Simulation summary

cubic Ca<sub>3</sub>HgO in #221
functional: PET-OMat-S (machine-learned potential)
remark: without LO-TO splitting
maximum zone-center phonon frequency (no LO-TO splitting): 269 1/cm

tetragonal Ta<sub>3</sub>Au<sub>2</sub> in #139
functional: MACE-MPA-0 (machine-learned potential)
remark: without LO-TO splitting
maximum zone-center phonon frequency (no LO-TO splitting): 139 1/cm

4H-GeC in P63mc, -3% uniaxial strain along [0001]
functional: PBEsol
remark: without LO-TO splitting
maximum zone-center phonon frequency (no LO-TO splitting): 812 1/cm

tetragonal BaCu<sub>2</sub>S<sub>2</sub> in #139, uniaxially strained by -1.5% along [110]
functional: PET-MAD-S 1.6 (machine-learned potential)
remark: without LO-TO splitting
maximum zone-center phonon frequency (no LO-TO splitting): 298 1/cm

rhombohedral C<sub>4</sub>Cl<sub>3</sub>CoO<sub>4</sub>Pb in #146, lattice parameters set to C<sub>4</sub>Cl<sub>3</sub>CoO<sub>4</sub>Sn values
functional: rVV10
remark: without LO-TO splitting
maximum zone-center phonon frequency (no LO-TO splitting): 2082 1/cm

orthorhombic GaBiTe in #62
functional: PET-OMat-S (machine-learned potential)
remark: doubtful: it relaxed to a cell whose proportions differ from the given one's by over 8%; without LO-TO splitting
maximum zone-center phonon frequency (no LO-TO splitting): 204 1/cm

hexagonal TaMoSi in #189
functional: PET-OMat-S (machine-learned potential)
remark: without LO-TO splitting
maximum zone-center phonon frequency (no LO-TO splitting): 449 1/cm

tetragonal CoPt<sub>7</sub>Si<sub>2</sub> in #139
functional: MACE-MPA-0 (machine-learned potential)
remark: without LO-TO splitting
maximum zone-center phonon frequency (no LO-TO splitting): 376 1/cm

Y2Bi4O9 in C2/m
functional: MACE-MPA-0 (machine-learned potential)
remark: without LO-TO splitting
maximum zone-center phonon frequency (no LO-TO splitting): 566 1/cm

monoclinic PdAgF<sub>4</sub> in #12
functional: r²SCAN
remark: without LO-TO splitting
maximum zone-center phonon frequency (no LO-TO splitting): 529 1/cm

trigonal Cd<sub>7</sub>Sn<sub>2</sub> in #162
functional: MACE-MPA-0 (machine-learned potential)
remark: without LO-TO splitting
maximum zone-center phonon frequency (no LO-TO splitting): 110 1/cm

rhombohedral In<sub>4</sub>GaP<sub>5</sub> in #166
functional: MACE-MPA-0 (machine-learned potential)
remark: without LO-TO splitting
maximum zone-center phonon frequency (no LO-TO splitting): 250 1/cm

hexagonal CsIF<sub>2</sub> in #194
functional: BLYP
remark: without LO-TO splitting
maximum zone-center phonon frequency (no LO-TO splitting): 431 1/cm

trigonal PbMnZnF<sub>6</sub> in #149
functional: MACE-MPA-0 (machine-learned potential)
remark: without LO-TO splitting
maximum zone-center phonon frequency (no LO-TO splitting): 399 1/cm

C22H19NOSe in P1
functional: rVV10
remark: without LO-TO splitting
maximum zone-center phonon frequency (no LO-TO splitting): 3119 1/cm

tetragonal Ta<sub>4</sub>NbGa<sub>3</sub> in #139
functional: MACE-MPA-0 (machine-learned potential)
remark: without LO-TO splitting
maximum zone-center phonon frequency (no LO-TO splitting): 170 1/cm

Ta3Sb4 in I4/mmm
functional: PET-OMAD-S (machine-learned potential)
remark: without LO-TO splitting
maximum zone-center phonon frequency (no LO-TO splitting): 187 1/cm

orthorhombic Ti<sub>2</sub>Cd<sub>3</sub> in #43
functional: PET-OMat-S (machine-learned potential)
remark: without LO-TO splitting
maximum zone-center phonon frequency (no LO-TO splitting): 207 1/cm

tetragonal BaPtIrGa<sub>2</sub> in #119
functional: MACE-MPA-0 (machine-learned potential)
remark: without LO-TO splitting
maximum zone-center phonon frequency (no LO-TO splitting): 197 1/cm

rhombohedral Ir<sub>4</sub>Mn in #166
functional: MACE-MPA-0 (machine-learned potential)
remark: not the ground state; without LO-TO splitting
maximum zone-center phonon frequency (no LO-TO splitting): 225 1/cm

tetragonal Ti<sub>10</sub>Mn<sub>8</sub>FeNi in #139
functional: PBEsol
remark: without LO-TO splitting
maximum zone-center phonon frequency (no LO-TO splitting): 334 1/cm

LiTcO4 in Cmcm
functional: PET-OMat-S (machine-learned potential)
remark: without LO-TO splitting
maximum zone-center phonon frequency (no LO-TO splitting): 931 1/cm

monoclinic WCu<sub>2</sub>Al<sub>8</sub> in #12
functional: PET-MAD-S 1.6 (machine-learned potential)
remark: without LO-TO splitting
maximum zone-center phonon frequency (no LO-TO splitting): 391 1/cm

orthorhombic ScPd<sub>2</sub>Ga in #63
functional: PBEsol
remark: without LO-TO splitting
maximum zone-center phonon frequency (no LO-TO splitting): 261 1/cm

tetragonal K<sub>2</sub>MnCl<sub>4</sub>Br<sub>2</sub> in #139
functional: PBEsol
remark: without LO-TO splitting
maximum zone-center phonon frequency (no LO-TO splitting): 346 1/cm

tetragonal CsLaTi<sub>2</sub>O<sub>6</sub> in #123
functional: SevenNet-0 (machine-learned potential)
remark: without LO-TO splitting
maximum zone-center phonon frequency (no LO-TO splitting): 669 1/cm

CoNiSn in F-43m
functional: PET-OMat-S (machine-learned potential)
remark: not the ground state; without LO-TO splitting
maximum zone-center phonon frequency (no LO-TO splitting): 237 1/cm

tetragonal MnFe<sub>2</sub>PtNi<sub>4</sub> in #123
functional: PBEsol
remark: without LO-TO splitting
maximum zone-center phonon frequency (no LO-TO splitting): 291 1/cm

tetragonal MgFe<sub>2</sub>B<sub>2</sub> in #139
functional: r²SCAN
remark: not the ground state; doubtful; without LO-TO splitting
maximum zone-center phonon frequency (no LO-TO splitting): 593 1/cm

tetragonal MgZnS<sub>2</sub> in #115, (001) in-plane biaxial strain of +1.5%
functional: PBEsol
remark: without LO-TO splitting
maximum zone-center phonon frequency (no LO-TO splitting): 348 1/cm

alpha-Mg<sub>2</sub>V<sub>2</sub>O<sub>7</sub>, uniaxially strained by -2% along [010]
functional: HSE06
remark: without LO-TO splitting
maximum zone-center phonon frequency (no LO-TO splitting): 1041 1/cm

orthorhombic Sr<sub>4</sub>MgZn<sub>3</sub>Ge<sub>4</sub> in #44
functional: PBEsol
remark: without LO-TO splitting
maximum zone-center phonon frequency (no LO-TO splitting): 320 1/cm